DFT results

## free-standing Hf0.5Zr0.5O2 slab (parent phase: non-polar orthorhombic Pbcn, orientation: (100), cation layers: 6), indexed on a 4.9 × 5.7 × 5.2 Å cell, Hf and Zr in alternate planes, at +1.5% biaxial strain, bare
r2SCAN+rVV10 results
remark: this method missed its lab check
change from the bulk in the spacing between cation layers 1 and 2 (counted from the surface, mean of both faces): -0.6 %
change from the bulk in the spacing between cation layers 2 and 3 (counted from the surface, mean of both faces): 0.0 %
change from the bulk in the spacing between cation layers 3 and 4 (counted from the surface, mean of both faces): -0.1 %

## free-standing HfO2 slab (parent phase: non-polar orthorhombic Pbcn, orientation: (111), cation layers: 5), indexed on a 4.9 × 5.7 × 5.2 Å cell, at -1.5% biaxial strain, bare
r2SCAN+rVV10 results
remark: this method missed its lab check; the film left that phase as it relaxed, and what it became depends on the search
change from the bulk in the spacing between cation layers 1 and 2 (counted from the surface, mean of both faces): -6.7 %
change from the bulk in the spacing between cation layers 2 and 3 (counted from the surface, mean of both faces): -6.6 %

## unsupported (100) nanosheet comprising 8 cationic layers of orthorhombic Pca21-ZrO2, polar axis c, with 2 × (O replaced by 2 F) on each face per 26 Å² cell
r2SCAN+rVV10 results
remark: not checked against measurements
change from the bulk in the spacing between cation layers 1 and 2 (counted from the surface, mean of both faces): 1.0 %
change from the bulk in the spacing between cation layers 2 and 3 (counted from the surface, mean of both faces): -0.1 %
change from the bulk in the spacing between cation layers 3 and 4 (counted from the surface, mean of both faces): -0.1 %
change from the bulk in the spacing between cation layers 4 and 5 (counted from the surface, mean of both faces): -0.1 %